With Meep, on r²SCAN+rVV10, we obtain for Re3N (P-6m2) (gap: HSE06, wavelength: 365, period: 100, width: 30, height: 200) a wire-grid transmittance at 365 nm of 45 %.